DFT results

Compound	Space group	Functional	Volume per atom [Å³/atom]
In3TiBr6	P21/c	r²SCAN+U+rVV10	31.4